DFT-r2SCAN gives an extra N atom in amorphous Ru80P20 (in one cell, at the most stable site, with nearby atoms Ru 1.91, Ru 1.91, Ru 1.95, Ru 1.99 Å away) (remark: a learned potential made the glass) a vibrational frequency of N in the fixed host (lowest of three modes) of 457 cm⁻¹, a vibrational frequency of N in the fixed host (middle of three modes) of 554 cm⁻¹ and a vibrational frequency of N in the fixed host (highest of three modes) of 747 cm⁻¹.